Computed values

crystal & space group & system & method & density of states within about 0.2 eV of the Fermi level [states/eV per atom] & mean Fermi velocity [10⁵ m/s] \\
\hline
HfMo2N & No. 65 & using the HfTi2N cell parameters & HSE & 0.625 & 3.829 \\